{"formula": "amorphous InGaZnO4", "case": "O atom (bonded to 2 Ga and 1 Zn at 1.84 to 1.93 Å), defect-free, quenched sample 2", "xc": "r2SCAN with semicore states", "remark": "such values missed their lab check; a learned potential made the glass", "¹⁷O quadrupole coupling C_Q (eQV_zz/h) [MHz]": 4.16}